With HSE06, we obtain for trigonal HgZnSeTe (P3m1, trigonal) (remark: doubtful: the gap is so narrow that the bands may be inverted) a m_e* of 0.04 m0.
Calculations on Rb2CaMgSb2 (P-4m2) with PBEsol yield a m_e* of 0.16 m0.
Calculations on monoclinic SrCaCd₄O₆ (C2, monoclinic) with PBEsol yield a m_e* of 0.22 m0.
With r²SCAN, we obtain for monoclinic CaAuO₂ (C2/m, monoclinic) a m_e* of 0.40 m0.
With HSE06, we obtain for rhombohedral NaRhSe₂ (R3m, rhombohedral) a m_e* of 0.28 m0.
With PBEsol+D3, we obtain for triclinic Cd₂MgZn₃Te₆ (P1, triclinic) a m_e* of 0.09 m0.
Calculations on monoclinic Ca₃NF₃ (P2₁/m, monoclinic) with PBEsol+D3 yield a m_e* of 0.53 m0.
With r²SCAN, we obtain for tetragonal K₂AsF₅ (I4mm, tetragonal) a m_e* of 1.16 m0.